PET-OMAD-S (machine-learned potential) run on Sn₃Si₆C (space group #44), +1% biaxial strain in the (001) plane, other dimensions held finished: strain energy = 2.341 meV per atom, average in-plane normal stress (+ tensile, − compressive) = 1.692 GPa
r²SCAN run on L12 Fe₃Pt, +4.5% uniaxial strain along [110] (remark: doubtful) finished: strain energy = -20.48 meV per atom
r²SCAN run on Ti₂P₂O₉ (space group #14), -1.6% uniaxial strain along [010] finished: strain energy = 0.849 meV per atom, longitudinal stress in uniaxial tension (+) or compression (−) = -1.082 GPa
PET-MAD-S 1.6 (machine-learned potential) run on Au6InSb (space group Pmm2), -1.5% uniaxial strain along [100] (remark: doubtful: it relaxed to a cell whose proportions differ from the given one's by over 8%) finished: strain energy = 0.457 meV per atom, longitudinal stress in uniaxial tension (+) or compression (−) = -0.493 GPa
PET-OMat-S+D3(BJ) (machine-learned potential) run on Bi5SbS4Te5 (space group P3m1), -1% biaxial strain in the (0001) plane finished: strain energy = 1.072 meV per atom, average in-plane normal stress (+ tensile, − compressive) = -0.562 GPa
MACE-MPA-0 (machine-learned potential) run on Y6WS12 (space group R-3), -2.4% biaxial strain in the (0001) plane, other dimensions held finished: strain energy = 13.28 meV per atom, average in-plane normal stress (+ tensile, − compressive) = -3.974 GPa
SevenNet-0 (machine-learned potential) run on ordered AgCd₀.₅Zn₁.₅GaS₄ (space group #1), -1.5% uniaxial strain along [010] finished: strain energy = 0.868 meV per atom, longitudinal stress in uniaxial tension (+) or compression (−) = -0.836 GPa
PBEsol run on ordered Cd₀.₂Mg₀.₂Zn₀.₆O (space group #1), -2.4% uniaxial strain along [010] finished: strain energy = 2.154 meV per atom, longitudinal stress in uniaxial tension (+) or compression (−) = -2.077 GPa
MACE-MPA-0 (machine-learned potential) run on Co₅CuTi₆ (space group #65), +2% biaxial strain in the (100) plane finished: strain energy = 6.036 meV per atom, average in-plane normal stress (+ tensile, − compressive) = 3.474 GPa
SevenNet-l3i5+D3(BJ) (machine-learned potential) run on Rb₃NbO₄ (space group #121), +3% biaxial strain in the (100) plane finished: strain energy = 4.277 meV per atom, average in-plane normal stress (+ tensile, − compressive) = 0.944 GPa
r²SCAN run on La5Ag4Cd (space group P4/mmm), -1% biaxial strain in the (001) plane (remark: doubtful) finished: strain energy = 1.096 meV per atom
rev-vdW-DF2 run on Sb4S3Se2Te (space group P3m1), +1.5% uniaxial strain along [1-100] finished: strain energy = 1.182 meV per atom, longitudinal stress in uniaxial tension (+) or compression (−) = 0.934 GPa
r²SCAN run on PbSi₆CGe₆ (space group #8), +1% biaxial strain in the (001) plane, other dimensions held finished: strain energy = 2.396 meV per atom, average in-plane normal stress (+ tensile, − compressive) = 1.935 GPa
Vashishta (force field) run on beta-tridymite SiO2 (space group P63/mmc), +2.4% shear strain between [1-100] and [0001] finished: strain energy = 0.632 meV per atom, stress in shear = 0.493 GPa
rigid-ion Morse (force field) run on ordered Sr₀.₅Ca₀.₅Ti₂O₅ (space group #1), -2% biaxial strain in the (100) plane finished: strain energy = 7.942 meV per atom, average in-plane normal stress (+ tensile, − compressive) = -4.964 GPa
PBEsol run on Fe₅RhPt₂ (space group #139), +2% biaxial strain in the (001) plane, other dimensions held (remark: doubtful) finished: strain energy = 11.74 meV per atom
PBEsol run on PaRu₂In (space group #225), +1.6% biaxial strain in the (001) plane, other dimensions held finished: strain energy = 10.94 meV per atom, average in-plane normal stress (+ tensile, − compressive) = 5.966 GPa
r²SCAN run on Ti₄AlN₃ MAX phase, +2% biaxial strain in the (10-10) plane finished: strain energy = 12.19 meV per atom, average in-plane normal stress (+ tensile, − compressive) = 8.396 GPa
PBEsol run on CaZnO2 (space group Pmmn), +2.4% biaxial strain in the (001) plane finished: strain energy = 10.65 meV per atom, average in-plane normal stress (+ tensile, − compressive) = 6.250 GPa
rVV10 run on C₄H₂₀Cl₆Ir₂O₆ (space group #2), -1.5% uniaxial strain along [100] finished: strain energy = 0.228 meV per atom, longitudinal stress in uniaxial tension (+) or compression (−) = -0.420 GPa
GFN1-xTB (tight binding) run on ordered Sn₀.₂Si₀.₈ (space group #119), +2% biaxial strain in the (001) plane, other dimensions held finished: strain energy = 9.716 meV per atom, average in-plane normal stress (+ tensile, − compressive) = 3.117 GPa
MACE-MPA-0+D3(BJ) (machine-learned potential) run on rock-salt BaO (space group Fm-3m), +4.5% shear strain between [001] and [110] finished: strain energy = 4.253 meV per atom, stress in shear = 1.424 GPa
r²SCAN run on BaZrN₂ (space group #166), +1.6% biaxial strain in the (10-10) plane finished: strain energy = 8.113 meV per atom, average in-plane normal stress (+ tensile, − compressive) = 5.158 GPa
PET-OMAD-S (machine-learned potential) run on L12 trinickel silicide, +1.2% shear strain between [110] and [001] finished: strain energy = 0.631 meV per atom, stress in shear = 1.607 GPa